According to DFT-r2SCAN, a (100) film of Zr2ZnIn (about 11 Å thick ({110} on the underlying tetragonal axes)) has a DOS within ~0.2 eV of EF of 0.912 states/eV per atom.

According to DFT-r2SCAN, the (11-20) surface of InAu2Sb [P-6m2, No. 187] (8.6-Å-thick slab) has a WF of 4.54 eV.

According to DFT-PBEsol, the (10-10) surface of MoPd5 [P-62m] (8.3 Å film) has a calculated electronic band gap of 0.00 eV.

At the r2SCAN+D3(BJ) level, a Cu_i[0] center in disodium peroxide (NaO) [P63/mmc, No. 194] (32-atom host supercell, O-rich regime) shows a defect formation energy of 2.03 eV.

According to DFT-PBEsol, S substituting for As in Ga4PAs2Sb [P-4m2] (1 in 8) (remark: doubtful) has a substitution energy E_sub of 0.15 eV.

At the rMS-RPBEl level, a neutral Ni-on-Se antisite in Ni3Bi2Se2 [I213] (28-atom cell) shows a DOS within ~0.4 eV of EF of 0.467 states/eV per atom.

According to DFT (LDA), a Si_B center in LaBS3 [C2/m, No. 12] (1 out of 8) (remark: doubtful: it includes the strain energy of another functional's geometry) has a substitution energy E_sub of 0.77 eV.

At the DFT-r2SCAN level, BaIr [P63/mmc, No. 194] shows an average volume per atom of 30.2 A^3/atom.